Simulation summary

B3LYP-D4/C-PCM with no outer waters gives [Sc(HO2)2(H2O)4]⁺ dissolved in water (distorted dodecahedral, singlet, ligand bound by 2 O and 2 OH, protonated at coordinated O ×2; ligand, in any protonation state: peroxide) a Sc–O(ligand) bond length of 2.031 angstrom, a shortest bond length from Sc to the ligand's OH of 2.239 Å, a longest bond length from Sc to the ligand's OH of 2.257 Å, a length of the shortest Sc–OH₂ bond of 2.255 angstrom and a d_max(Sc–OH2) of 2.267 angstrom.